Calculated properties

1. C4 Cr2 Nb1 Ta1 [P2/m, monoclinic]: MACE-MPA-0 (machine-learned potential) G_VRH 149.6 GPa, Young's modulus E in the Hill approximation 380.2 GPa, isotropic Poisson ratio (VRH) 0.271, longitudinal wave velocity of the polycrystalline aggregate 7.270 km/s, isotropic aggregate V_S 4.073 km/s, θ_D from the mean sound velocity 630.5 K
2. Ag1 In2 Na1 Te4 [I-42m, tetragonal]: PET-OMat-S+D3(BJ) (machine-learned potential) G_VRH 7.53 GPa, Young's modulus E in the Hill approximation 20.96 GPa, C11 37.87 GPa, C12 29.95 GPa, C13 28.10 GPa, C33 44.23 GPa
3. Ag1 Al3 Ni8 [P-6m2, hexagonal]: PET-OMat-S (machine-learned potential) G_VRH 41.51 GPa, Young's modulus E in the Hill approximation 114.8 GPa, C11 262.5 GPa, C12 163.9 GPa, C13 72.53 GPa, C33 331.7 GPa
4. pyrite-type nickel diphosphide: DFT-r2SCAN G_VRH 115.2 GPa, Young's modulus E in the Hill approximation 277.1 GPa, C11 379.7 GPa, C12 43.30 GPa, C44 89.04 GPa, isotropic Poisson ratio (VRH) 0.203
5. Ba4 Mg3 Zn1 [P4/mmm, tetragonal]: PET-OMAD-S (machine-learned potential) G_VRH 10.75 GPa, Young's modulus E in the Hill approximation 26.85 GPa, C11 25.78 GPa, C12 12.35 GPa, C13 14.40 GPa, C33 26.49 GPa
6. Al3 Co3 Ti2 [R-3m, rhombohedral], on the lattice of Ti2Al3Pt3: DFT-PBEsol G_VRH 53.96 GPa, Young's modulus E in the Hill approximation 127.7 GPa, C11 165.8 GPa, C12 31.69 GPa, C13 28.65 GPa, C33 107.6 GPa
7. As3 Ce2 Ir4 Mn1 [P-4m2, tetragonal]: MACE-MPA-0 (machine-learned potential) (remark: not the ground state) G_VRH 43.86 GPa, Young's modulus E in the Hill approximation 120.8 GPa, C11 230.2 GPa, C12 115.5 GPa, C13 145.0 GPa, C33 204.2 GPa
8. Ni1 Pt9 Ta2 [P4/mmm, tetragonal]: EAM (force field) G_VRH 40.74 GPa, Young's modulus E in the Hill approximation 114.9 GPa, C11 259.8 GPa, C12 224.3 GPa, C13 196.3 GPa, C33 212.2 GPa